First-principles data

| compound | system | theory | log10(k1/s⁻¹), forward step, T = 200 °C | log10(k1/s⁻¹), forward step, T = 300 °C | log10(k1/s⁻¹), forward step, T = 400 °C | log10 of the backward rate constant in site⁻¹ s⁻¹ at 300 °C and unit coverages | log10 of the reaction probability per gas-surface collision at 300 °C |
|---|---|---|---|---|---|---|---|
| elementary step HCpEt* → CpEt* + H* on the (110) surface of molybdenum | EtCpH: 1-ethylcyclopentadiene | harmonic transition-state theory on RPBE//rev-vdW-DF2 | 11.2 | 11.6 | 11.8 | 2.8 | -0.4 |